DFT-r2SCAN run on TiInMnSe3 in #11 finished: splitting between the top valence band and the next same-spin band = 0.36 eV
r2SCAN+U run on CaLaFeSbO6 in P1 finished: splitting between the top valence band and the next same-spin band = 0.01 eV
r2SCAN+rVV10 run on RuCaLi2Cl8 in #2 finished: splitting between the top valence band and the next same-spin band = 0.44 eV
DFT-r2SCAN run on ReRa2F8 in #12 finished: splitting between the top valence band and the next same-spin band = 0.00 eV, energy spacing ΔE between the α- and β-spin valence-band tops = 2.53 eV
r2SCAN+U run on VSc2MnO6 in #1 finished: splitting between the top valence band and the next same-spin band = 0.28 eV
r2SCAN+U run on Mo2FeFrO8 in #147 finished: splitting between the top valence band and the next same-spin band = 0.01 eV
r2SCAN+U run on VTiCa2O6 in #12 finished: splitting between the top valence band and the next same-spin band = 1.29 eV
r2SCAN+rVV10 run on CuBa2TeS5 in #36 finished: splitting between the top valence band and the next same-spin band = 0.00 eV
r2SCAN+rVV10 run on Y2CeCs3Se6 in #12 finished: splitting between the top valence band and the next same-spin band = 1.48 eV, energy spacing ΔE between the α- and β-spin valence-band tops = 1.44 eV
r2SCAN+U run on CoF2 in Pbcn finished: splitting between the top valence band and the next same-spin band = 0.00 eV
r2SCAN+U run on CoBa2F6 in #139 finished: splitting between the top valence band and the next same-spin band = 0.08 eV
DFT-r2SCAN run on RhMgCa2O6 in #14 finished: splitting between the top valence band and the next same-spin band = 0.04 eV
r2SCAN+U run on MnTi2O5 in C2/c finished: splitting between the top valence band and the next same-spin band = 0.33 eV
DFT-r2SCAN run on TiCu3Ba4O9 in #223 finished: splitting between the top valence band and the next same-spin band = 0.00 eV
r2SCAN+U+rVV10 run on VBrCl in #156 finished: splitting between the top valence band and the next same-spin band = 0.00 eV
DFT-r2SCAN run on Tl2MnTe3O12 in R-3m finished: splitting between the top valence band and the next same-spin band = 0.00 eV
r2SCAN+rVV10 run on UP2O6F2 in #164 finished: splitting between the top valence band and the next same-spin band = 0.09 eV
r2SCAN+U run on AlNiFrF6 in #74 finished: splitting between the top valence band and the next same-spin band = 0.09 eV
r2SCAN+rVV10 run on FeLa6Cl11 in #12 finished: splitting between the top valence band and the next same-spin band = 0.18 eV
r2SCAN+U run on Mo3FrO8 in #164 finished: splitting between the top valence band and the next same-spin band = 0.14 eV
r2SCAN+rVV10 run on Ag3YbCl6 in #2 finished: splitting between the top valence band and the next same-spin band = 0.00 eV
DFT-r2SCAN run on CoAg2Ba2O2Se2 in #139 finished: splitting between the top valence band and the next same-spin band = 0.00 eV
r2SCAN+U run on FeAl2P3O12 in #1 finished: splitting between the top valence band and the next same-spin band = 0.01 eV
r2SCAN+U run on CaMnO2 in Pmmn finished: splitting between the top valence band and the next same-spin band = 0.00 eV